When Zn₃MgO₄ (No. 221) is calculated with MACE-MPA-0 (machine-learned potential), the energy of mixing ΔE_mix (reference states: MgO and ZnO, both in space group Fm3̄m) is -5.981 meV per atom.
When MgZnO2 (P4/mmm) is calculated with SevenNet-l3i5+D3(BJ) (machine-learned potential), the energy of mixing ΔE_mix (reference states: MgO and ZnO, both in space group Fm3̄m) is -1.649 meV per atom.